Simulation summary

hexagonal elemental ruthenium (Ru) (P6_3/mmc), S_i by r²SCAN + defect scattering theory → Δρ0,avg/c in the dilute limit 7.93 μΩ cm per at.%, dρ_0,a/dc (c → 0) 8.69 μΩ cm per at.%, out-of-plane (c-axis) residual resistivity per at.%, dilute limit 6.42 μΩ cm per at.%